DFT results

[DFT (r2SCAN)] tetragonal SnAgMg6 (#123): resistivity times mean free path along worst axis = 12.1 ×10⁻¹⁶ Ω m²
[DFT (r2SCAN)] BaMgGa2Si (Imm2): resistivity times mean free path along worst axis = 58.2 ×10⁻¹⁶ Ω m²
[DFT (r2SCAN)] monoclinic Mo2V (#12): resistivity times mean free path along worst axis = 8.90 ×10⁻¹⁶ Ω m²
[r2SCAN+rVV10] BaZr4Te8 (R-3m): resistivity times mean free path along worst axis = 540 ×10⁻¹⁶ Ω m²
[DFT (r2SCAN)] MgRh5 (Cmmm): resistivity times mean free path along worst axis = 13.1 ×10⁻¹⁶ Ω m²
[DFT (r2SCAN)] Ca2NiZn (P21/m): resistivity times mean free path along worst axis = 25.3 ×10⁻¹⁶ Ω m²
[DFT (r2SCAN)] CrNi4Zn3 (P4/mmm): resistivity times mean free path along worst axis = 20.7 ×10⁻¹⁶ Ω m²
[DFT (r2SCAN)] orthorhombic GaRh6Ni5 (#71): resistivity times mean free path along worst axis = 10.8 ×10⁻¹⁶ Ω m², spin polarisation of current = 56 %
[DFT (r2SCAN)] tetragonal Au2AgCa (#123): resistivity times mean free path along worst axis = 15.9 ×10⁻¹⁶ Ω m²
[DFT (r2SCAN)] ScNi2In2 (P-3m1): resistivity times mean free path along worst axis = 21.3 ×10⁻¹⁶ Ω m²
[DFT (r2SCAN)] hexagonal Zn6Au3Sr2 (#189): resistivity times mean free path along worst axis = 19.1 ×10⁻¹⁶ Ω m²
[DFT (r2SCAN)] monoclinic MnAg2S3 (#9): resistivity times mean free path along worst axis = 44.7 ×10⁻¹⁶ Ω m², spin polarisation of current = 100 %